Neutral antisite rhodium on the palladium sublattice (Rh_{Pd}) in tetragonal RuRh5Pd2 in No. 139 (32-atom supercell, elemental reference states) was studied in r2SCAN+D3(BJ), where its E_form equals -0.05 eV.